Simulation summary

| compound | case | functional | remark | result |
|---|---|---|---|---|
| gaseous OsH3 | name: osmium trihydride | B2GP-PLYP-D3(BJ)//ωB97X-D3(BJ) | not checked against measurements; a ground state's spin is unsure | adiabatic electron affinity 1.12 eV; anion VDE 1.99 eV |
| gaseous Rh(MeCp)(C2H4)2 | name: bis(ethylene)(methylcyclopentadienyl)rhodium | B2GP-PLYP-D3(BJ)//ωB97X-D3(BJ) | not checked against measurements; the ion is at best metastable | adiabatic electron affinity -0.28 eV; anion VDE 0.39 eV |
| gaseous ZnEt2(OMe2) | name: (dimethyl ether)diethylzinc | PBE0-D3(BJ)//ωB97X-D3(BJ) | not checked against measurements; more diffuse functions might bind the anion more; the ion is at best metastable; a dipole-bound anion wouldn't show in this basis | EA (adiabatic, anion made up of loosely associated fragments) -0.42 eV |
| gaseous Rh(C4H6) | name: (butadiene)rhodium | ωB97M-V//ωB97X-D3(BJ) | not checked against measurements; a ground state's spin is unsure | adiabatic electron affinity 0.39 eV; anion VDE 0.67 eV |
| gaseous AlH2F | name: fluorodihydridoaluminium | B2GP-PLYP-D3(BJ)//ωB97X-D3(BJ) | not checked against measurements | adiabatic electron affinity 0.27 eV; anion VDE 1.09 eV |
| gaseous FeO(OH)2 | name: dihydroxooxoiron | r²SCAN-D4//ωB97X-D3(BJ) | not checked against measurements; the double hybrid and the other functionals disagree | adiabatic electron affinity 2.09 eV |
| gaseous CrO2Me2 | name: dimethyldioxochromium | B2GP-PLYP-D3(BJ)//ωB97X-D3(BJ) | not checked against measurements; spin-contaminated | adiabatic electron affinity 1.70 eV |
| gaseous SiMe3(O2CH) | name: (formato)trimethylsilane | CCSD(T)//ωB97X-D3(BJ) | not checked against measurements; the ion is at best metastable | adiabatic electron affinity -0.87 eV; anion VDE 1.28 eV |
| gaseous Ni(OAc) | name: (acetato)nickel | B2GP-PLYP-D3(BJ)//ωB97X-D3(BJ) | not checked against measurements; a ground state's spin is unsure | adiabatic electron affinity 0.78 eV; anion VDE 1.28 eV |
| gaseous MoF2 | name: molybdenum difluoride | B2GP-PLYP-D3(BJ)//ωB97X-D3(BJ) | not checked against measurements; a ground state's spin is unsure | adiabatic electron affinity 1.36 eV; anion VDE 1.96 eV |
| gaseous AlMe2(nPr) | name: dimethyl(propyl)aluminium | CCSD(T)//ωB97X-D3(BJ) | not checked against measurements; the ion is at best metastable | adiabatic electron affinity 0.04 eV; anion VDE 0.73 eV |
| gaseous GaMe2(vinyl) | name: dimethyl(vinyl)gallium | B2GP-PLYP-D3(BJ)//ωB97X-D3(BJ) | not checked against measurements; the ion is at best metastable | adiabatic electron affinity -0.06 eV; anion VDE 0.65 eV |